Simulation summary

PBEsol gives CoMo2B2 in Immm a density of electronic states g(E) within roughly 0.2 eV on either side of the Fermi level of 0.528 states/eV per atom.

PBEsol predicts that Sc2As in P4/nmm has a density of electronic states g(E) within roughly 0.2 eV on either side of the Fermi level of 0.780 states/eV per atom, an isotropic shear modulus μ (Hill approximation) of 61.18 GPa, an isotropic Young's modulus in the Voigt–Reuss–Hill (VRH) scheme of 150.1 GPa, a second-order elastic constant C11 of 154.9 GPa, a second-order elastic constant C12 of 55.39 GPa and a second-order elastic constant C13 of 47.83 GPa.